B20 rhodium germanide, (0 0 1)-oriented surface, d_slab = 12.1 Å / PBEsol / surface energy γ: 1.4 J/m^2
tetragonal CoMnScTa (P4mm), (1 1 0)-oriented surface, d_slab = 10.8 Å / PBE (remark: doubtful: it includes the strain energy of another functional's geometry) / surface energy γ: 2.2 J/m^2
monoclinic MoW₂ (C2/m), (1 0 0)-oriented surface, d_slab = 9.5 Å / SevenNet-l3i5 (machine-learned potential) / surface energy γ: 4.3 J/m^2
RhAuPb4 (I422), (100) surface, 10.4 Å film / LDA (remark: doubtful: it includes the strain energy of another functional's geometry) / surface energy γ: 0.7 J/m^2
TaWMo (Amm2), (010) surface, 4.5 Å film / r2SCAN / surface energy γ: 3.1 J/m^2
Mg3Zn2O5 (Immm), (001) surface, 15.0 Å film / r2SCAN (remark: doubtful: it includes the strain energy of another functional's geometry) / surface energy γ: 2.4 J/m^2
Sc2GaN3 (P-3m1), (10-10) surface, 10.8 Å film / rev-vdW-DF2 (remark: doubtful: it includes the strain energy of another functional's geometry) / surface energy γ: 3.0 J/m^2
tetragonal HfSiSe (hafnium silicon selenide) (P4/nmm), (1 0 0)-oriented surface, d_slab = 5.4 Å / PET-OMat-S (machine-learned potential) / surface energy γ: 1.6 J/m^2
TiNbGe2 (Cmmm), (010) surface, 4.7 Å film / MACE-MPA-0 (machine-learned potential) / surface energy γ: 1.0 J/m^2
tetragonal AgAuCu₂Sn₂ (I4mm), (1 0 0)-oriented surface, d_slab = 8.2 Å / PBE+D3(BJ) (remark: doubtful: it includes the strain energy of another functional's geometry) / surface energy γ: 1.3 J/m^2
rhombohedral GeSeSnTe (R3m), (112̄0)-oriented surface, d_slab = 14.9 Å / MACE-MPA-0 (machine-learned potential) / surface energy γ: 0.3 J/m^2
trigonal AsGaInN (P3m1), (112̄0)-oriented surface, d_slab = 7.4 Å / LDA (remark: doubtful: it includes the strain energy of another functional's geometry) / surface energy γ: 0.2 J/m^2